## Eu2S3O12 (space group R-3c), 151Eu Mössbauer parameters
r2SCAN results
chemical isomer shift of europium with respect to EuF3: 1.0 mm/s

## EuY3P4O16 (space group Cm), 151Eu Mössbauer parameters
r2SCAN results
chemical isomer shift of europium with respect to EuF3: 2.0 mm/s